{"formula": "OH-covered monoclinic HfO2(-111) (2.3 terminal OH nm⁻², 2.3 bridging OH nm⁻²)", "case": "band of the bend of OH bonded to two Hf (the higher in wavenumber of 2 such; 2 modes per cell) at the reacting site before the step O-H* + MoO2Cl2 → O-MoO2Cl* + HCl, 1.3 nm² cell", "xc": "GGA-PBEsol", "remark": "such values missed their lab check in r2SCAN+rVV10", "harmonic wavenumber (intensity-weighted mean) [cm-1]": 1139}
{"formula": "(101) surface of α-cristobalite SiO2 with 4.9 Q³ silanols/nm²", "case": "band of the Mo-N stretch of NH2 bonded to Mo (mixed with the wag of NH2 bonded to Mo; one mode per cell) at the reacting site after the step O-MoCl4* + NH3 → O-MoCl3(NH2)* + HCl (earlier: MoCl5 binds at O-H and loses Cl as HCl), 1.6 nm² cell", "xc": "rev-vdW-DF2", "remark": "such values missed their lab check in r2SCAN+rVV10; the product may have lower forms", "harmonic wavenumber [cm-1]": 660}